First-principles data

Compound, Space group, System, Theory, Result, measured
KCu3S2, C2/m, -, DFT (PBE), crystallographic density Dx 4.43 g/cm³; energy relative to the most stable decomposition products 56 meV/atom; cohesive energy per atom 3.40 eV per atom, "density 4.46 g/cm³ (CsAg3S2 type, X-ray density, X-ray diffraction)"
Ta2Mo, P-3m1, -, r2SCAN meta-GGA, crystallographic density Dx 14.76 g/cm³; cohesive energy per atom 7.29 eV per atom; total density of states (TDOS) at EF 0.91 per eV per atom, -
NaLi2AlAs2, I-42d, -, r²SCAN+rVV10, crystallographic density Dx 3.02 g/cm³; energy relative to the most stable decomposition products 40 meV/atom; cohesive energy per atom 3.09 eV per atom, -
SnSb4, R-3m, -, rev-vdW-DF2, crystallographic density Dx 6.83 g/cm³; total density of states (TDOS) at EF 0.51 per eV per atom, -
Th2Pd, I4/mcm, -, r2SCAN meta-GGA, crystallographic density Dx 11.86 g/cm³; energy relative to the most stable decomposition products 1 meV/atom; cohesive energy per atom 5.84 eV per atom; total density of states (TDOS) at EF 0.97 per eV per atom, -
CsGaOBr2, Pbcm, -, r2SCAN meta-GGA, crystallographic density Dx 4.25 g/cm³; energy relative to the most stable decomposition products 79 meV/atom; cohesive energy per atom 3.53 eV per atom, -
ZrCuSi, P63/mmc, -, DFT (PBE), crystallographic density Dx 6.35 g/cm³; energy relative to the most stable decomposition products 42 meV/atom; cohesive energy per atom 5.40 eV per atom; total density of states (TDOS) at EF 0.44 per eV per atom, -
RbKPdP2, Cmcm, -, r2SCAN meta-GGA, crystallographic density Dx 3.59 g/cm³; energy relative to the most stable decomposition products -12 meV/atom; cohesive energy per atom 3.14 eV per atom, -
LuPdPb, P-62m, -, r2SCAN meta-GGA, crystallographic density Dx 12.44 g/cm³; energy relative to the most stable decomposition products -11 meV/atom; cohesive energy per atom 4.48 eV per atom; total density of states (TDOS) at EF 0.32 per eV per atom, -
montroydite (HgO), Pnma, -, r²SCAN+rVV10, crystallographic density Dx 11.23 g/cm³; energy relative to the most stable decomposition products -414 meV/atom; cohesive energy per atom 2.24 eV per atom, "density 11.1 g/cm³ (montroydite), cohesive energy 400 kJ/mol (heats of formation)"
K2ZnSn, Cmcm, -, r²SCAN+rVV10, crystallographic density Dx 3.15 g/cm³; cohesive energy per atom 1.99 eV per atom, -
LuRuC, P42/mmc, -, r²SCAN+rVV10, crystallographic density Dx 10.39 g/cm³; energy relative to the most stable decomposition products 108 meV/atom; cohesive energy per atom 6.66 eV per atom; total density of states (TDOS) at EF 0.47 per eV per atom, -
ClO2, P-1, -, r²SCAN+rVV10, crystallographic density Dx 2.46 g/cm³; energy relative to the most stable decomposition products 199 meV/atom; cohesive energy per atom 2.25 eV per atom, -
Pd2AgCd, I4/mmm, -, r2SCAN meta-GGA, crystallographic density Dx 10.93 g/cm³; energy relative to the most stable decomposition products -10 meV/atom; cohesive energy per atom 3.34 eV per atom; total density of states (TDOS) at EF 0.26 per eV per atom, -
RuBeGe, P4/nmm, -, r2SCAN meta-GGA, crystallographic density Dx 7.99 g/cm³; total density of states (TDOS) at EF 0.09 per eV per atom, -
Ti2Mo3Si3, P1, -, r²SCAN+rVV10, crystallographic density Dx 6.78 g/cm³; cohesive energy per atom 5.93 eV per atom; total density of states (TDOS) at EF 0.589 per eV per atom, -
LuIr, Cmcm, nonmagnetic calculation, r²SCAN+rVV10, crystallographic density Dx 15.95 g/cm³; cohesive energy per atom 6.91 eV per atom; total density of states (TDOS) at EF 0.299 per eV per atom, -
Zr6OsSb2, P-62m, -, DFT (PBEsol), crystallographic density Dx 8.54 g/cm³; total density of states (TDOS) at EF 1.06 per eV per atom, -
CsWO3(OH), P21/c, -, r2SCAN meta-GGA, crystallographic density Dx 5.98 g/cm³; cohesive energy per atom 5.27 eV per atom, -
Lu2GeS4, C2/m, -, r²SCAN+rVV10, crystallographic density Dx 5.68 g/cm³; energy relative to the most stable decomposition products 72 meV/atom; cohesive energy per atom 5.33 eV per atom, -
NASICON-type AgTi2(PO4)3, -, -, r²SCAN+rVV10, crystallographic density Dx 3.52 g/cm³; energy relative to the most stable decomposition products -23 meV/atom; cohesive energy per atom 5.82 eV per atom, -
TiWO2F6, Amm2, -, r²SCAN+rVV10, crystallographic density Dx 5.15 g/cm³; energy relative to the most stable decomposition products 18 meV/atom; cohesive energy per atom 5.54 eV per atom, -
Cu3ZrSe4, P-43m, -, DFT (PBEsol), crystallographic density Dx 5.61 g/cm³; total density of states (TDOS) at EF 0.88 per eV per atom, -
GeNb2Te4, P21/c, -, r²SCAN+rVV10, crystallographic density Dx 6.86 g/cm³; energy relative to the most stable decomposition products -24 meV/atom; cohesive energy per atom 4.49 eV per atom, -